Computed values

Within DFT-PBEsol, Al3CuGe2Zr3 (P-62m, #189) is found to have a polycrystalline shear modulus in the Voigt-Reuss-Hill approximation of 74.31 GPa, a Hill-averaged Young's modulus of 187.2 GPa, an elastic stiffness c11 of 210.7 GPa, an elastic stiffness c12 of 96.24 GPa, an elastic stiffness c13 of 85.16 GPa and an elastic stiffness c33 of 215.3 GPa.
Ba2HN2 (C2/c, #15) was studied in SevenNet-0 (machine-learned potential), where its polycrystalline shear modulus in the Voigt-Reuss-Hill approximation equals 12.42 GPa, its Hill-averaged Young's modulus equals 33.35 GPa, its isotropic Poisson ratio (VRH) equals 0.343, its polycrystalline longitudinal sound velocity equals 3.358 km s⁻¹, its polycrystalline transverse sound velocity equals 1.642 km s⁻¹ and its ΘD (elastic) equals 196.3 K.
MoTa5 (P-3m1, #164) was studied in EAM (force field), where its polycrystalline shear modulus in the Voigt-Reuss-Hill approximation equals 75.12 GPa, its Hill-averaged Young's modulus equals 200.6 GPa, its elastic stiffness c11 equals 312.4 GPa, its elastic stiffness c12 equals 154.6 GPa, its elastic stiffness c13 equals 142.2 GPa and its elastic stiffness c33 equals 321.6 GPa.
LaO3Y (P21/m, #11) was studied in DFT-PBEsol, where its polycrystalline shear modulus in the Voigt-Reuss-Hill approximation equals 39.40 GPa, its Hill-averaged Young's modulus equals 107.3 GPa, its isotropic Poisson ratio (VRH) equals 0.361, its polycrystalline longitudinal sound velocity equals 5.371 km s⁻¹ and its polycrystalline transverse sound velocity equals 2.503 km s⁻¹.
AuI2Li4N (Immm, #71) was studied in DFT-PBEsol, where its polycrystalline shear modulus in the Voigt-Reuss-Hill approximation equals 15.54 GPa, its Hill-averaged Young's modulus equals 40.09 GPa, its isotropic Poisson ratio (VRH) equals 0.290, its polycrystalline longitudinal sound velocity equals 3.252 km s⁻¹ and its polycrystalline transverse sound velocity equals 1.768 km s⁻¹.
Au4Cs5I2Rb (C2/m, #12) was studied in MACE-MPA-0 (machine-learned potential), where its polycrystalline shear modulus in the Voigt-Reuss-Hill approximation equals 4.67 GPa, its Hill-averaged Young's modulus equals 11.80 GPa, its maximum phonon frequency at Γ (simulation cell) equals 81.08 cm⁻¹, its mixing energy relative to Cs3Au2I and Rb3Au2I in the Immm structure equals 1.683 meV per atom, its isotropic Poisson ratio (VRH) equals 0.262 and its polycrystalline longitudinal sound velocity equals 1.734 km s⁻¹.
AgNaNb6O16 (C2, #5) was studied in MACE-MPA-0+D3(BJ) (machine-learned potential), where its polycrystalline shear modulus in the Voigt-Reuss-Hill approximation equals 49.38 GPa, its Hill-averaged Young's modulus equals 128.1 GPa, its maximum phonon frequency at Γ (simulation cell) equals 855.4 cm⁻¹, its mixing energy relative to AgNb3O8 and NaNb3O8 in the C2/c structure equals 0.058 meV per atom, its isotropic Poisson ratio (VRH) equals 0.297 and its polycrystalline longitudinal sound velocity equals 5.756 km s⁻¹.
Within MACE-MPA-0 (machine-learned potential), BaPdS2O6 (C2/c) is found to have a polycrystalline shear modulus in the Voigt-Reuss-Hill approximation of 16.80 GPa, a Hill-averaged Young's modulus of 43.52 GPa, an isotropic Poisson ratio (VRH) of 0.295, a polycrystalline longitudinal sound velocity of 3.904 km s⁻¹, a polycrystalline transverse sound velocity of 2.103 km s⁻¹ and a ΘD (elastic) of 268.4 K.